Formula, Symmetry, System, Theory, Remark, Result
Co1 Mn1 Zn4, "P4/mmm, no. 123", "-3% uniaxial strain along [100], other dimensions held", PET-OMat-S (machine-learned potential), -, strain energy 6.093 meV atom⁻¹; stress along the uniaxial loading direction (positive for tension) -5.195 GPa
Zr3S4Se2, P31m, -, DSH, -, calculated electronic band gap 1.75 eV
carbon ditelluride, "Pa3̄, no. 205", -, rVV10, without LO-TO splitting, maximum zone-center phonon frequency (no LO-TO splitting) 1046 cm⁻¹
C1 Li1 N1 O1, "Cmcm, no. 63", -, r²SCAN+D3(BJ), -, average volume per atom 10.6 Å^3/atom
Zn8SeTe7, P3m1, -, PET-OMAD-S (machine-learned potential), -, elastic tensor component C44 19.80 GPa; ν_VRH 0.299; isotropic aggregate V_P 3.760 km s⁻¹; v_t (polycrystal) 2.014 km s⁻¹; Debye temperature from elastic constants 222.3 K
Hf1 La2 Mg1 O6, "R3̄, no. 148", -, LDA+U, -, lowest ω_opt(Γ) (< 0 if imaginary) -64.77 cm⁻¹; average ε_∞ 4.807; orientationally averaged refractive index in the long-wavelength limit 2.192; n_e − n_o -0.106
Ni3Cu, P4/mmm, -, vdW-DF, -, magnetic moment 0.40 μB/atom
Sb6S3Se2Te4, Cm, -, PET-OMat-S+D3(BJ) (machine-learned potential), -, B_0 34 GPa